Calculated properties

TiFeAl intermetallic (space group #63) / DFT (r2SCAN) / mean atoms-in-molecules (AIM) basin volume for Ti: 11.3 Å³ / mean atoms-in-molecules (AIM) basin volume for Fe: 17.6 Å³ / mean atoms-in-molecules (AIM) basin volume for Al: 14.0 Å³
ScHf3Al8 (space group R3m) / DFT (r2SCAN) / interband contribution to ε_2 at 0.5 eV: 52 / interband contribution to ε_2 at 0.75 eV: 42 / interband contribution to ε_2 at 1 eV: 36 / interband contribution to ε_2 at 1.25 eV: 33 / interband contribution to ε_2 at 1.5 eV: 34 / interband contribution to ε_2 at 2 eV: 35